Simulation summary

Calculations on K3AgF4 (I4/mmm) with r²SCAN yield a calculated smallest valence-to-conduction band separation at the same k-point of 3.47 eV. With r²SCAN, we obtain for NaMn(CN)3 (R-3) a density-of-states mass of conduction electrons of 2.3 m_0, an effective density of states for electrons at T = 300 K of 8.7e+19 cm⁻³, a spacing of the two lowest conduction bands in the spin channel of the CBM of 2.31 eV, an effective mass (holes) of 2.6 m_0, a m*_DOS,h of 2.7 m_0 and a valence band effective density of states Nv at 300 K of 1.1e+20 cm⁻³. Calculations on BaIn2As2 (R-3m) with r²SCAN+rVV10 yield an ε2 at 3 eV excluding the intraband (Drude) term of 19 and an ε2 at 5 eV excluding the intraband (Drude) term of 11. With r²SCAN, we obtain for LaBN (Cmcm) a mean La Bader volume of 19.2 Å³, a mean B Bader volume of 9.3 Å³ and a mean N Bader volume of 14.5 Å³. Calculations on HgCdPBr (Pmma) with r²SCAN+rVV10 yield a per-atom electron population of the occupied Br(4p) states of 5.7 and a VBM-referenced center of mass of the occupied Br 4p partial DOS of -2.31 eV. With r²SCAN, we obtain for YPtAl (P21/m) a Fermi-level DOS projected onto Y 4d orbitals (per eV per Y atom) of 0.76, a Fermi-level DOS projected onto Pt 5d orbitals (per eV per Pt atom) of 0.17 and a Fermi-level DOS projected onto Al 3p orbitals (per eV per Al atom) of 0.45. With r²SCAN+rVV10, we obtain for Tl2BeSiTe4 (I-42m) a volume of 29.2 Å³ per atom. Calculations on K3Bi2ScSe6 (C2/m) with r²SCAN+rVV10 yield an E_hull of 5 meV/atom, an E_coh of 3.60 eV/atom, a crystal density of 5.11 g/cc and a SOC-corrected formation energy of -1.192 eV/atom. With r²SCAN, we obtain for TlSbF4 (P21/c) a calculated smallest valence-to-conduction band separation at the same k-point of 4.43 eV and a bandgap calculated with spin–orbit coupling (SOC) of 4.14 eV. Calculations on RbFeBr3 (C2/c) with r²SCAN+U+rVV10 shifted to the HSE06 gap yield a RI at 589 nm (vibration direction 32° from a) of 1.88, a n (E ∥ b, λ = 589 nm) of 1.88 and a n(589 nm) at 28° from c of 1.93. With r²SCAN, we obtain for Y3Mg3PdSi2 (P-62m) an ε2 at 3 eV excluding the intraband (Drude) term of 13 and an ε2 at 5 eV excluding the intraband (Drude) term of 6.8. Calculations on SrTaF7 (P21/m) with r²SCAN yield a shortest Ta–F distance of 1.91 Å and a shortest Sr–F distance of 2.48 Å.